DFT results

[r2SCAN+rVV10] orthorhombic tridymite (SiO2) [C2221]: calculated largest eigenvalue gap in the neighborhood of the Fermi level = 6.007 eV, calculated gap between the highest occupied and lowest unoccupied levels = 6.007 eV; vs measured: SiO2 (amorphous): band gap = 8.9 eV (approximate)
[SevenNet-0 (machine-learned potential)] ordered Mg0.5Zn0.5O [R-3m, no. 166]: volume = 10 Å³/atom